LiTi3O6 (R3), neutral vacant Ti site (site 1 of 3), 40-atom simulation cell by PBEsol -> M_tot per cell 0.000 μ_B, largest on-site spin moment 0.000 μ_B
MgZn2SSe2 (I-4m2), Sb dopant on a Se site, 1 out of 10 by v2-sregTM (remark: doubtful: the moment doesn't fit the electron count, so bands are partly filled on this k-mesh) -> M_tot per cell 1.105 μ_B, largest on-site spin moment 0.279 μ_B
ferroelectric LiTaO3 (R3c), Al substituting for Ta, 1 in 8 by mTASK -> M_tot per cell 2 μ_B, largest on-site spin moment 0.561 μ_B
chalcopyrite copper gallium disulfide, Ge dopant on a S site, 1 out of 16 by HSE06 (remark: doubtful) -> M_tot per cell 0.500 μ_B, largest on-site spin moment 0.123 μ_B
KAsS3 (P21), neutral antisite S on the As sublattice, 30-atom simulation cell by r2SCAN -> M_tot per cell 1 μ_B, largest on-site spin moment 0.241 μ_B
InSbGeTe4, Cd substituting for In in a sheet, 1 in 4 by HSE06 (remark: doubtful) -> M_tot per cell 1 μ_B
AgMnBr3 (C2/m), Hg dopant on an Ag site, with 16.7% mercury by PBEsol -> M_tot per cell 29 μ_B, largest on-site spin moment 4.446 μ_B
Na5NpO6 (C2/m), Sr dopant on a Na site (site 3 of 3), 1 out of 15 by PBEsol -> M_tot per cell 1 μ_B, largest on-site spin moment 0.332 μ_B
Hf3Cr2C2N3 (R3m), S dopant on a N site (site 1 of 3), 1 out of 12 by HSE06 (remark: doubtful) -> M_tot per cell 20.12 μ_B
CuGaSiO4 (I212121), neutral interstitial F atom, 28-atom simulation cell by r2SCAN -> M_tot per cell 1 μ_B, largest on-site spin moment 0.355 μ_B
1T-platinum(IV) sulfide, Fe dopant on a Pt site, 1 out of 9 by OFR2 (remark: doubtful: the moment doesn't fit the electron count, so bands are partly filled on this k-mesh) -> M_tot per cell 1.478 μ_B, largest on-site spin moment 1.285 μ_B
Ba2NiTe4O10Cl2 (P-1), neutral vacant O site (site 1 of 5), 38-atom simulation cell by r2SCAN+rVV10 -> M_tot per cell 4 μ_B, largest on-site spin moment 1.655 μ_B
GaAl2AsSb2 (P3m1), S dopant on an As site (next to 4 Al), 1 out of 8 by N12 (remark: doubtful) -> M_tot per cell 0.329 μ_B, largest on-site spin moment 0.011 μ_B
CuGaTi2O6 (R3), Co substituting for Cu, 1 in 4 by r2SCAN -> M_tot per cell 2 μ_B, largest on-site spin moment 2.198 μ_B
Rb2Zn3O4 (C2/c), neutral vacant Zn site (site 2 of 2), 36-atom simulation cell by r2SCAN -> M_tot per cell 2 μ_B, largest on-site spin moment 0.364 μ_B
FeSi-type ruthenium monosilicide (P213), Pt dopant on a Ru site, 1 out of 16 by r2SCAN (remark: doubtful: the moment doesn't fit the electron count, so bands are partly filled on this k-mesh) -> M_tot per cell 0.976 μ_B, largest on-site spin moment 0.126 μ_B